First-principles data

With r²SCAN, we obtain for Ag_Sn× in Ag₂SnSb (P2₁/m, No. 11) (supercell size: 32 atoms) a D(E) averaged from about 0.4 eV below to about 0.4 eV above EF of 0.347 states/eV per atom.
Calculations on V_Nb× in Ta₃NbC₂N₂ (P3m1, No. 156) (supercell size: 32 atoms) with rSCAN yield a D(E) averaged from about 0.4 eV below to about 0.4 eV above EF of 0.460 states/eV per atom.